Calculated properties

compound  symmetry  case  functional  remark  electron effective mass [m_e]
Mg2Cd2Zn3HgTe8  Cm  -  DFT-PBE  -  0.08
trigonal Hf3S3TeSe2  P31m  -  GLLB-SC  -  0.54
2H-WSSe  -  two-dimensional structure, 3L  r2SCAN+D3(BJ)  -  0.33
monoclinic ordered K2Hf0.5Zr0.5F6  C2  -  DFT-PBEsol  doubtful  6.23
trigonal CaH2O2  P-3m1  two-dimensional structure, 1-layer-thick film  GLLB-SC  -  0.71
monoclinic ordered Al0.4In0.2Ga0.4Sb  C2  -  PBE+D3(BJ)  -  0.04
triclinic PdPtSe4O10  P-1  -  rVV10  -  2.15
monoclinic RbAuI3  C2/m  -  DFT-r2SCAN  -  0.33